Computed values

formula & symmetry & system & theory & remark & result \\
\hline
IrPTe & Pca2_1, no. 29 & - & evGW0@r2SCAN & - & calculated direct gap Eg,dir 1.937 eV \\
Nb2WRuO8(010) surface & Cmmm, no. 65 & 3.4 Å film & hybrid DFT (HSE06) & doubtful & E_vac − E_CBM 6.03 eV \\